Computed values

Crystal & Case & Method & Remark & Change in the same atom's Si 2p binding energy on introducing the defect [eV] & ΔEB^initial(Si 2p) vs. the same atom without the defect [eV] & Si 2p ΔBE, final-state part (with defect minus without, same atom) [eV] \\
\hline
4H-SiC/SiO2 heterostructure formed on the polar faces & Si atom (bonded to 3 O at 1.62 to 1.67 Å and 1 Si at 2.49 Å; 1.3 Å from the defect's centre; 4.6 Å into the amorphous SiO2 from the interface at the C face (000-1) of 4H-SiC) at an O vacancy (charge 0; 4.3 Å into the amorphous SiO2 from the interface at the C face (000-1) of 4H-SiC) in a stack & PBEsol ΔSCF on HSE06 geometries & atoms' shifts narrowly missed their lab check; one small model of the interface; the frozen core made Si's shifts 12% too large in test molecules & -0.58 & -0.04 & -0.54 \\